DFT results

formula  space group  case  theory  remark  result
VWGe2Si2  P4mm, no. 99  -  r2SCAN meta-GGA  -  phonon-induced electrical resistivity parallel to the basal plane at room temperature 15.12 micro-ohm cm; c-axis ρe-ph at room temperature 45.16 micro-ohm cm; electron-phonon coupling constant λ 0.201; electronic mean free path at room temperature 10.82 nm
caesium hexachloroniobate(V) (CsNbCl6)  R-3, no. 148  at 2 gigapascals  r2SCAN meta-GGA  without LO-TO splitting  maximum zone-center phonon frequency (no LO-TO splitting) 373 1/cm
ordered PtS0.6SeTe0.4  P3m1, no. 156  under biaxial strain of -3% in the (0001) plane  rVV10  -  average DOS within approximately ±0.4 eV of the Fermi level 0.308 states/eV per atom; strain energy per atom 18.96 meV/atom; direction-averaged in-plane stress σip (positive for tension) -4.625 GPa
ordered Sn2.5Ge0.5C2  Imm2, no. 44  -  HSE06 hybrid DFT  -  cell volume per atom 18 A^3/atom
Ca2PtP  Amm2  -  BEEF-vdW  -  average DOS within approximately ±0.2 eV of the Fermi level 0.693 states/eV per atom; average vF 2.588 10⁵ m/s
ScZnGaAl  Pmmm, no. 47  -  r2SCAN+SOC  -  cell volume per atom 17 A^3/atom
MgTa2Zr  P4mm  -  LAK  -  formation energy per atom 0.2 eV/atom
Ti3IrPdIn3  P-6  -  DFT (PBEsol)  without LO-TO splitting  maximum zone-center phonon frequency (no LO-TO splitting) 257 1/cm
ordered W0.75Mo0.25S0.75Se1.25  P3m1, no. 156  under biaxial strain of +2% in the (0001) plane  HSE06+D3(BJ)  -  calculated electronic band gap 0.7 eV
HfPdAgSi2  I-4m2  -  PET-OMat-S (machine-learned potential)  -  elastic stiffness constant C44 44.69 GPa; Hill-averaged Poisson ratio 0.387
ZrTaAg  P4/nmm, no. 129  -  HSE06 hybrid DFT  -  cell volume per atom 19 A^3/atom
YSc2InN4  Pmm2, no. 25  under biaxial strain of +1% in the (010) plane  DFT (PBEsol)  -  calculated electronic band gap 0.6 eV
In5NP2As2  R3m, no. 160  -  r2SCAN50  -  calculated direct band gap 1.438 eV
Sc4Au3In  R-3m  at 3 GPa  r2SCAN meta-GGA  -  cell volume per atom 20 A^3/atom
InScAl3N5  R3m  on the lattice of InGaAl3N5  r2SCAN meta-GGA  -  total (electronic + ionic) dielectric constant 10
Mn2Co3In  Cmmm, no. 65  -  r2SCAN meta-GGA  without LO-TO splitting  maximum zone-center phonon frequency (no LO-TO splitting) 295 1/cm